Calculated properties

- hafnium tantalum germanide (HfTaGe) (I4/mmm, No. 139): PBEsol elastic stiffness c33 336.9 GPa, elastic stiffness c44 80.16 GPa, isotropic Poisson ratio (VRH) 0.320
- ordered Si0.5Sn0.5 (P-3m1, No. 164), uniaxial strain ε = +2% along [11-20]: SG4 (remark: doubtful: the gap is so narrow that the bands may be crossed or inverted) calculated E_gap 0.0 eV
- Ca2Ir4ZnPb3 (P-4m2): TM average volume per atom 21 A^3/atom
- rhodium platinum silicide (Rh4PtSi2) (R-3m, No. 166): HSE06 elastic stiffness c33 228.3 GPa, elastic stiffness c44 106.7 GPa, isotropic Poisson ratio (VRH) 0.406, longitudinal sound speed in the polycrystalline material 5.055 km/s, shear sound speed (polycrystalline) 2.010 km/s, Debye temperature from elastic constants 280.6 K
- ordered CsRbAuP0.5As0.5 (Pm, No. 6), with the lattice vectors of Cs2Rb2Ag2PAs: r2SCAN directionally averaged hole effective mass (harmonic mean) 1.454 m_e
- intermetallic Ta2Nb7 (C2/m, No. 12), pressure: 6 GPa: r2SCAN (remark: doubtful: the k-mesh, or the interpolation on it, may be too coarse) a-axis lattice constant 13.58 Å, cell parameter along the b axis 4.616 Å, unit cell dimension c 5.381 Å
- Zr2FeCo2 (Immm): SevenNet-l3i5 (machine-learned potential) incompressibility 144 GPa
- Mg2CdAs2O8 (P-1, No. 2), with the lattice vectors of Mg2CuAs2O8: PBEsol nearest-neighbor distance averaged over all atoms 1.775 Å, mean distance between the cadmium site and the 4 closest atoms 2.161 Å